DFT (r2SCAN) run on α-quartz GeO2 in P3121, Ru on Ge's site (remark: this charge state isn't settled) finished: Bader charge of the Ru atom (defect charge 0) = 1.77 e
DFT (r2SCAN) run on cubic SrTiO3, Ru_Sr defect (remark: this charge state isn't settled) finished: Bader charge of the Ru atom (defect charge +4) = 2.12 e, Bader charge of the Ru atom (defect charge +2) = 1.78 e